Calculated properties

HSE06 run on wurtzite ZnO (space group P63mc), Cu on Zn's site next to S on O's site, charge +2, spin 1/2, about C1 symmetry, nucleus: S with 1 O at 1.65 Å, 1 Cu at 2.18 Å and 2 Zn at 2.38 to 2.41 Å, part of the defect, 2.18 Å from the atom with the most spin (remark: the isotropic part lacks core polarization) finished: principal ³³S hyperfine value (smallest in size) = 19.3 MHz, principal ³³S hyperfine value (middle in size) = 21.4 MHz, principal ³³S hyperfine value (largest in size) = 87.6 MHz